First-principles data

HfTiIn<sub>4</sub>Al<sub>6</sub> in #121 was studied in PET-MAD-S 1.6 (machine-learned potential), where its volume equals 19.6 Å3/atom.
PbZn<sub>2</sub>SnTe<sub>4</sub> in #47 was studied in DFT (PBEsol), where its volume equals 27.7 Å3/atom.